Computed values

Crystal & Space group & Case & Method & Remark & Result \\
\hline
beta-Ga2O3 & C2/m, #12 & N on the O site paired with Si on the Ga site (N_O–Si_Ga), charge 0, at a 4-fold site of O and a 4-fold site of Ga, Cs symmetry & PBEsol at r2SCAN's lattice & - & mean distance from Si to 3 O neighbours (for the defect's Si) 1.680 Å; bond length N-Si (at the defect) 1.718 Å \\
Mo_Al at the (211) twin boundary in θ-CuAl2 & - & boundary loaded with 1.36 solute atoms per nm² & r2SCAN meta-GGA & not checked against measurements; may include another fault beside the boundary & segregation energy from the same sort of site in bulk CuAl2 (negative if bound) (most stable site) -0.88 eV \\
bare Ta(110) & - & surface Ta atom (bonded to 10 Ta, and to 2 C and 2 O of the adsorbate; level with the adsorbate-free surface's top heavy atom; one of 2 alike) beside intact adsorbed Mo(CO)6, coverage 0.81 per nm² & PBEsol ΔSCF on r2SCAN+rVV10 geometries & its lab check passed, but had no case like this & core-level Ta 4f7/2 binding energy (from the Fermi level, calibrated to one measured line) 22.32 eV; core-level Ta 4f7/2 binding-energy shift (relative to the substrate's own line) 0.75 eV \\
cubic In2O3 & - & Zn on the In site paired with Zr on the In site (Zn_In–Zr_In), charge +1, spin 1/2, on the In site with 6 O at a mean 2.19 Å and the In site with 6 O at a mean 2.19 Å, about C1 symmetry, nucleus: Zr with 6 O at 2.06 to 2.19 Å, part of the defect, 6.17 Å from the atom with the most spin & HSE06 hybrid DFT & the isotropic part is numerically unsure by about 3 MHz; the isotropic part lacks core polarization & isotropic ⁹¹Zr hyperfine coupling a 0.10 MHz \\
pre-reaction complex of the gas-phase ligand exchange W(CH3)3F3 + Al(CH3)3 → W(CH3)4F2 + Al(CH3)2F & - & calculated as a singlet & r2SCAN-D4//ωB97X-D3(BJ) & not checked against measurements & enthalpy at 298 K relative to the separated reactants -57.3 kJ/mol \\
ordered In0.125Al0.875N & Cm, #8 & Mo at an interstitial site (Mo_i), ordered alloy & r2SCAN meta-GGA & - & Bader charge of the Mo atom (defect charge 0) -0.22 e \\
α-quartz SiO2(0001) slab with a geminal hydroxyl coverage of 9.7 OH/nm² & - & ordered monolayer of the aminosilane C10H12F5NSi (O-H* + R-SiMe2(NMe2) → O-SiMe2R* + HNMe2, R = pentafluorophenyl), 2.44 molecules/nm², 2 per cell & rev-vdW-DF2 & this kind of calculation missed its lab check; such tilts were far too large & mean tilt of the tails from the surface normal 43.5 degrees \\
La_Si close to the SiO2–Si3N4 interface & - & 1.8 Å into the amorphous SiO2 from interface 2, at a site bonded to 1 N + 3 O, Fermi level at the VBM of amorphous Si3N4, against double hcp La and Si & HISS & one site in one model; a hybrid's energy for a metal is a doubtful reference; not checked against measurements & formation energy (charge 0) 1.57 eV; formation energy (charge -1) 2.44 eV \\
SiO2/Al0.25Ga0.75N structure with polar interfaces & - & N atom (bonded to 1 Si at 1.78 Å, 1 Al at 1.99 Å and 2 Ga at 2.01 to 2.02 Å; bonded to the added Si; 1.3 Å into the Al0.25Ga0.75N from the interface at the metal face (0001) of Al0.25Ga0.75N) at a Ga dangling bond (backed by three N) with Si in place of the Ga (charge +1; spin moment 1 μB; 0.8 Å into the Al0.25Ga0.75N from the interface at the metal face (0001) of Al0.25Ga0.75N) in a stack & r2SCAN ΔSCF on HSE06 geometries & atoms' shifts narrowly missed their lab check; one small model of the interface; the mean of any spin-split line & core-level N 1s binding-energy shift (relative to the same atom without the defect) 1.14 eV \\
Pca2₁ HfO2 with 6.25% Eu on cation sites, compensated by vacancies on 1.56% of O sites & - & stress-free, one Hf30Eu2O63 SQS, homogeneous ferroelectric reversal along the tetragonal-mediated path & DFT-LDA & the same calculation in r2SCAN+rVV10 missed its lab check; the tetragonal structure is distorted; real films switch at far lower fields & intrinsic coercive field from the path's steepest slope (forward) 15.3 MV/cm; intrinsic coercive field from the path's steepest slope (backward) 11.1 MV/cm \\
hydroxylated monoclinic HfO2(-111), with 2.3 terminal OH, 2.3 bridging OH and 2.3 H2O per nm² & - & recoil ejection of H2O from the surface, H2O launched as a whole along the outward normal, its O having 1 bond to surface Hf and lying 0.25 Å below the outermost atom, 1.31 nm² surface cell, T = 0 K & PBEsol on r2SCAN geometries & not checked against measurements & frozen-atom removal energy (to take neutral H2O far away with every atom frozen) 1.66 eV \\
hydroxylated wurtzite ZnO(0001), with 5.6 bridging OH per nm² & - & ordered monolayer of the aminosilane C8H21NSi (O-H* + R-SiMe2(NMe2) → O-SiMe2R* + HNMe2, R = butyl), 2.77 molecules per nm², 1 per cell & optB88-vdW on rev-vdW-DF2 geometries & this kind of calculation missed its lab check; the polar slab has an unscreened field; such changes were mostly too negative & change in work function on coating (the step in the vacuum level, with no band bending) 0.79 eV \\